Simulation summary

According to LAK on r2SCAN geometries, an O atom (bonded to 1 In and 2 Ga; 2.65 Å from the defect) at an O vacancy (charge +2; the missing O was bonded to 2 In and 2 Ga; nearest metals Ga at 2.0 Å, Ga at 2.3 Å, In at 2.5 Å, In at 2.5 Å and Ga at 3.0 Å) in InGaZnO<sub>4</sub> (amorphous, quench rate = 3 K/ps) (remark: such values missed their lab check; a learned potential made the glass) has a quadrupole coupling C_Q of ¹⁷O of 5.86 MHz.
According to RPBE//r2SCAN+rVV10, the reaction O-H* + NiCp2 → O-Ni(C5H5)* + CpH (first ligand exchange) on α-cristobalite SiO<sub>2</sub>(101) with 4.9 Q3 silanols (single Si-OH) per nm² (1.63 nm² cell) (remark: r2SCAN+rVV10 missed its lab check on barriers; its electronic state is in doubt) has a reverse barrier (from the adsorbed products) of 0.65 eV.
According to r2SCAN with HSE06 band edges, iodine at the arsenic position (I<sub>As</sub>) in AlAs (aluminium arsenide) (remark: a further charge may be stable) has a highest stable charge of 2 e and a lowest stable charge of 0.00 e.
According to RPBE, interstitial boron (B<sub>i</sub>) in orthorhombic NiSi (nickel monosilicide) (Pnma) (remark: not checked against measurements) has a formation energy relative to that of B's most stable site (extreme Ni-rich limit, where a native defect costs no energy) of 1.66 eV, a formation energy relative to that of B's most stable site (extreme Si-rich limit, where a native defect costs no energy) of 0.94 eV and a formation energy relative to that of B's most stable site (chemical potentials midway between their two extremes) of 0.72 eV.
According to rev-vdW-DF2 on r2SCAN+rVV10 geometries, the reaction Si-H + H2 → Si-H + H2 of one molecule with one Si-H bond in hydrogenated amorphous silicon, with 10% H (modelled as H12Si108) (at one 1.49 Å bond picked for a low transition state, with the attacked Si bonded to 2 H and 2 Si, and the leaving H to 1 Si) (remark: barely checked against measurements; a learned potential made the glass; other bonds change too; some cells of the glass have a lower form; probably about 0.2 eV too low, to judge by coupled cluster on molecules; the highest of 2 saddles; a higher saddle may lie on the way) has a transition-state energy (relative to the free gas and the empty glass) of 1.78 eV.
According to r2SCAN-D4//ωB97X-D3(BJ), the gas-phase dissociative electron attachment e⁻ + GaMe2(OH2) → GaMe(OH2) + CH3⁻ (remark: not checked against measurements) has a thermochemical threshold energy at 0 K of 1.65 eV.
At the transition-state theory with Eckart tunneling on ωB97M-V//ωB97X-D3(BJ) level, the gas-phase reaction HfI4 + HOSiH2OSiH2OH → Hf(OSiH2OSiH2OH)I3 + HI (second reactant: a molecular model of a pair of neighbouring silanols; surface modeled: silica) (remark: not checked against measurements; a proton relay through the neighboring OH wasn't searched, and can be far lower; another of the model's groups binds in the highest saddle, which may lie too low; overstated, as the saddle lies below the reactants) shows a log10 of the reaction probability per collision (100 °C, high-pressure limit) of 0.0, a log10 of the reaction probability per collision (200 °C, high-pressure limit) of -0.5, a log10 of the reaction probability per collision (300 °C, high-pressure limit) of -1.5 and a log10 of the reaction probability per collision (400 °C, high-pressure limit) of -2.2.
At the HISS level, fluorine incorporated in place of oxygen in an amorphous Ga-Zn-O network (Ga-to-Zn ratio of 5 to 1) (at an O site originally bonded to Ga at 1.83 Å, Ga at 1.86 Å, Ga at 1.93 Å) (remark: a learned potential made the glass; not checked against measurements; one site in one model; the ion has left its site, so it's more like an interstitial near a neutral vacancy) shows a transition level below conduction band (+1/-1) of 0.20 eV.
At the DFT-r2SCAN level, an O atom (bonded to 2 Ga and 1 Zn; to 3 Ga and 1 Zn without the defect; 3.53 Å from the defect) at interstitial H (charge -1; as a hydroxyl; nearest metals Zn at 2.4 Å, In at 2.7 Å, Ga at 2.7 Å, Zn at 2.7 Å and In at 2.8 Å) in a-InGaZnO (In:Ga:Zn = 1:3:2) (remark: not checked against measurements; a learned potential made the glass; metals trap two of the electrons, and in HSE06 such forms are almost never as stable as charge +1; includes a lasting rearrangement of the glass; without the cell's charged background, about 0.2 eV higher per unit of positive charge; with the core hole its sign may differ) shows an initial-state O 1s binding-energy shift (relative to its element's mean in the defect-free film) of 0.15 eV and an initial-state O 1s binding-energy shift (relative to the same atom without the defect) of 0.04 eV.
According to PBEsol (partly with r2SCAN force constants) + T-matrix and Boltzmann transport, zinc at the silicon position (Zn<sub>Si</sub>) in 4H-carborundum (4H polytype, hexagonal (h) Si site, neutral, 2 unpaired electrons, averaged over directions) (remark: the same calculation in r2SCAN missed its lab check; leaves out scattering by the defect's spin or reorientation; rough, as it's largely extrapolated to long waves; rough, as its electronic state depends on the k-points; sensitive to a small gap between the defect's levels) has a lattice thermal conductivity at 300 K (1e21 defects/cm³) of 65.5 W/(m K).
According to HSE06-D3(BJ)//r2SCAN+rVV10, the etch reaction HfF4(s) + 3 HCOOH(g) → HfF(HCOO)3(g) + 3 HF(g) of HfF<sub>4</sub> (bulk) (C2/c) (remark: only r2SCAN+rVV10 has a lab check's verdict) has an overall reaction energy per atom removed of 2.86 eV.
According to CCSD(T)//ωB97X-D3(BJ), the gas-phase dissociative ionization e⁻ + GeH2(tBu) → GeH(tBu) + H⁺ + 2 e⁻ (remark: not checked against measurements) has a thermochemical threshold energy at 0 K of 16.03 eV.